compound  system  theory  remark  energy change on moving the solute from a substitutional site in bulk Ir to the most stable segregation site [eV]
Si at the coincidence interface of Ir(111) with Al-terminated α-Al2O3(0001)  one solute atom per 0.77 nm², matched at 3:1 surface cells, rotated by 30°, Al2O3 strained by -1.1% and -1.1%  PBEsol  not checked against measurements; an idealized interface, with no sites tried inside the Al2O3; the cell's two interfaces act on each other across the thin layer  -1.48